Computed values

Formula  Symmetry  Case  Functional  Result
Cd₂Sn₂Se₃Te  Amm2, no. 38  -  rVV10  density of states within about 0.2 eV of the Fermi energy 0.289 states/eV per atom
Pd₇Pb  Fm3̄m, no. 225  at a pressure of 2 GPa  DFT (PBEsol)  density of states within about 0.2 eV of the Fermi energy 1.252 states/eV per atom
Ta₅Nb₄  Fmmm, no. 69  uniaxial strain ε = -1.5% along [010]  hybrid DFT (HSE06)  density of states within about 0.2 eV of the Fermi energy 1.053 states/eV per atom; ΔE vs. the undeformed cell 2.339 meV atom⁻¹; applied uniaxial stress (σ > 0 for tension) -2.634 GPa
YTiPd₆  Pmm2, no. 25  cell parameters taken from YTiAu₆  DFT (LDA)  density of states within about 0.2 eV of the Fermi energy 0.573 states/eV per atom
YFe₂Ge₂  I4/mmm, no. 139  (001) plane strained biaxially by +2.25%, remaining dimensions unchanged  DFT (PBEsol)  density of states within about 0.2 eV of the Fermi energy 0.987 states/eV per atom; largest on-site spin moment 0.365 μ_B; orbital magnetic moment μL of the most magnetic species 0.011 μ_B; ΔE vs. the undeformed cell 13.79 meV atom⁻¹; average of the two in-plane principal stresses (tension taken as positive) 6.021 GPa
PbZnS₂  P4/mmm, no. 123  -  DFT (PBEsol)  density of states within about 0.2 eV of the Fermi energy 0.197 states/eV per atom; Fermi-surface average of vF 7.729 10⁵ m/s
SrIrGe₃  I4mm, no. 107  uniaxial strain ε = +1.5% along [110]  DFT (PBEsol)  density of states within about 0.2 eV of the Fermi energy 0.336 states/eV per atom; ΔE vs. the undeformed cell 1.379 meV atom⁻¹; applied uniaxial stress (σ > 0 for tension) 1.504 GPa
A15 V3Pt  Pm-3n  -  vdW-DF-cx  density of states within about 0.2 eV of the Fermi energy 1.462 states/eV per atom